DFT results

Crystal & Space group & Functional & G_VRH [GPa] & Young's modulus (Voigt–Reuss–Hill average) [GPa] & Elastic constant C11 [GPa] & Elastic constant C12 [GPa] & Elastic constant C13 [GPa] & Elastic constant C33 [GPa] \\
\hline
HfIr₂Cu & No. 123 & MACE-MPA-0 (machine-learned potential) & 116.8 & 303.1 & 387.3 & 168.1 & 205.7 & 316.0 \\